First-principles data

r2SCAN run on RhMg2Ca [Pnma], neutral Mg antisite on the Ca site (Mg(Ca)), 32-atom host supercell, chemical potentials taken from the elemental phases finished: formation energy = 0.45 eV
HISS run on Li2ReBr6 [P-31m] (remark: not the ground state) finished: largest local magnetic moment (spin contribution) = 2.367 μ_B
HSE06 run on Cu4La2Ge3As [P4mm], Si-on-Ge substitution (Si(Ge)) (site 1 of 3), site fraction 1/9 finished: mean density of states in a window of roughly ±0.4 eV centred on E_F = 0.151 states/eV per atom
r2SCAN run on SnHfSrRaO6 [F-43m], In-on-Hf substitution (In(Hf)), site fraction 1/4 (remark: doubtful) finished: total spin magnetic moment of the cell = 0.324 μ_B, largest local magnetic moment (spin contribution) = 0.027 μ_B
BEEF-vdW run on Pt4V [I4/m] finished: mean density of states in a window of roughly ±0.2 eV centred on E_F = 1.230 states/eV per atom
HSE06 run on AlB2-type molybdenum diboride, Sc-on-Mo substitution (Sc(Mo)), site fraction 1/8 finished: mean density of states in a window of roughly ±0.4 eV centred on E_F = 0.340 states/eV per atom
PBEsol run on ordered In0.75Al0.25As0.75Sb0.25 [Pmm2], S-on-Sb substitution (S(Sb)), site fraction 1/4 finished: substitutional energy = -0.49 eV
PBEsol run on In2Ag2GeSe6 [Cc], neutral Ag vacancy defect (Vac(Ag)) (site 1 of 2), 44-atom host supercell, chemical potentials taken from the elemental phases finished: formation energy = 0.78 eV
mBEEF run on GaZnSr [P63/mmc], (11-20) facet, 9.1 Å thick film (remark: doubtful: it includes the strain energy of another functional's geometry) finished: surface energy per unit area = 0.88 J/m²
optB88-vdW run on VNb2C2 [C2/m] finished: mean density of states in a window of roughly ±0.2 eV centred on E_F = 0.456 states/eV per atom
SCAN+rVV10 run on V4MoIr5 [P4/mmm] (remark: doubtful: it includes the strain energy of another functional's geometry) finished: enthalpy of formation = -0.63 eV/atom
HSE06 run on Pd2PtBa4 [I-42d], Au-on-Pt substitution (Au(Pt)), site fraction 1/4 finished: mean density of states in a window of roughly ±0.4 eV centred on E_F = 0.474 states/eV per atom
r2SCAN run on TlNa2PO4 [I-42m] (remark: doubtful) finished: hole conductivity effective mass (directional harmonic mean) = 0.883 m₀
MACE-MPA-0 (machine-learned potential) run on MoSi2-type PdTi2 [I4/mmm], Sb-on-Pd substitution (Sb(Pd)), site fraction 1/9 finished: substitutional energy = 0.98 eV
PBEsol run on Ru3Zr2HfGe2Si [Amm2] finished: atomic volume = 15.8 Å^3/atom
PBEsol run on Al5AuPtLa [Imm2], (010) facet, 10.9 Å thick film finished: electron work function = 4.08 eV